DFT results

1. gaseous Mo(acac)2(OH)2, acac: acetylacetonate: ωB97M-V//ωB97X-V (remark: the singlet is spin-contaminated, so the true gap may be twice this) singlet–triplet gap (E_S − E_T) 36.9 kJ mol⁻¹